Ta2Ga3 (P4/m); PBE; lowest optical-branch frequency at the BZ center (negative for an imaginary mode): 87.02 1/cm
ordered GaP0.5As0.5 (R3m), neutral gallium antisite on the arsenic site (Ga_As) (site 2 of 2), 32-atom supercell, referenced to the pure elements; LDA (remark: doubtful); formation enthalpy: 1.6 eV
Sn3Ge2Pb (Imm2), (010) surface, 6.7 Å film; PBEsol; vacuum work function: 4.5 eV
WHfS2Te2 (P-6m2); PBE+D3(BJ); lattice parameter a: 3.498 angstrom; length of lattice vector c: 12.77 angstrom
Sr2HfPbO6 (P4/mmm); PBEsol; CBM effective mass: 0.29 m₀
TaSnS4, Bi substituting for Ta in a sheet, 1 in 6; PBEsol; vacuum work function: 5.5 eV
ordered Sn0.5Ge1.5SiN4 (Pm), carbon-on-nitrogen substitution (C_N) (site 7 of 8), substituted fraction x = 1/16; PBEsol; net spin magnetization integrated over the cell: 1 μB; max. atomic spin moment ms: 0.384 μB
ordered In0.8Ga0.2As0.4Sb0.6 (Cm), mercury-on-indium substitution (Hg_In) (site 3 of 4), substituted fraction x = 1/12; PBE; lattice parameter a: 7.789 angstrom; b: 4.500 angstrom; length of lattice vector c: 18.69 angstrom; mean distance between the dopant and its 4 nearest neighbours: 2.748 angstrom; change in average atomic volume: -0.495 %